Calculated properties

## (110)-oriented MnFe2Ni surface (space group P4mm), slab thickness = 6.9 Å
DFT (r2SCAN) results
density of states within about 0.2 eV of the Fermi level: 0.734 states/eV per atom
spin polarisation near the Fermi level: -53.09 %
largest spin moment on one atom: 3.881 μB

## Ni4Zn3Ge (space group I4/mmm)
DFT (LDA) results
density of states within about 0.2 eV of the Fermi level: 0.551 states/eV per atom

## (100)-oriented Cd2SSe surface (space group Pmmn), slab thickness = 9.7 Å
DFT-PBEsol results
density of states within about 0.2 eV of the Fermi level: 0.192 states/eV per atom

## Ag7Al3 (space group Pmm2)
DFT (LDA) results
remark: doubtful
density of states within about 0.2 eV of the Fermi level: 0.279 states/eV per atom

## Ta2Mo9 (space group P-1), (100) surface, 15.5 Å film
HISS+SOC results
density of states within about 0.2 eV of the Fermi level: 0.513 states/eV per atom

## (001)-oriented VMo2 surface (space group I4/mmm), slab thickness = 9.2 Å
rev-vdW-DF2 results
density of states within about 0.2 eV of the Fermi level: 1.630 states/eV per atom

## (10-11)-oriented Pd2AgSn4 surface (space group R-3m), slab thickness = 3.7 Å
r2SCAN+D3(BJ) results
remark: doubtful
density of states within about 0.2 eV of the Fermi level: 0.679 states/eV per atom

## YCoSi (space group P4/nmm), (100) surface, 9.8 Å film
DFT (r2SCAN) results
density of states within about 0.2 eV of the Fermi level: 0.536 states/eV per atom

## Hf2ZrTiN4 (space group P3m1), (11-20) surface, 7.7 Å film
DFT (r2SCAN) results
density of states within about 0.2 eV of the Fermi level: 0.498 states/eV per atom

## (110)-oriented ScCrO4 surface (space group I41/amd), slab thickness = 4.8 Å
DFT-PBEsol results
density of states within about 0.2 eV of the Fermi level: 0.519 states/eV per atom
spin polarisation near the Fermi level: 99.50 %
largest spin moment on one atom: 0.750 μB

## (100)-oriented CeOBiS2 surface (space group P4/nmm), slab thickness = 8.1 Å
DFT (r2SCAN) results
density of states within about 0.2 eV of the Fermi level: 0.770 states/eV per atom
spin polarisation near the Fermi level: 65.12 %
largest spin moment on one atom: 0.702 μB

## (110)-oriented CrPt5 surface (space group P4/mmm), slab thickness = 3.8 Å
DFT (LDA) results
density of states within about 0.2 eV of the Fermi level: 1.538 states/eV per atom
spin polarisation near the Fermi level: 8.16 %
largest spin moment on one atom: 0.598 μB

## Ta2CN (space group P-6m2), (11-20) surface, 5.9 Å film
MS1 results
density of states within about 0.2 eV of the Fermi level: 0.577 states/eV per atom

## (101)-oriented CuAu-type NbIr surface, slab thickness = 6.9 Å
r2SCAN+SOC results
remark: doubtful: the cells may differ in a second way, such as a distortion that only some of them made, so their differences needn't come from the stated change
density of states within about 0.2 eV of the Fermi level: 0.971 states/eV per atom

## BaPt4Si4, (100)-oriented slab, film thickness ~13 Å, plane indexed on the ordered lattice, Pd replacing the outermost Pt atoms
DFT-PBEsol results
density of states within about 0.2 eV of the Fermi level: 0.339 states/eV per atom

## (11-20)-oriented In3Te surface (space group R-3m), slab thickness = 6.2 Å
hybrid DFT (HSE06) results
remark: doubtful
density of states within about 0.2 eV of the Fermi level: 0.218 states/eV per atom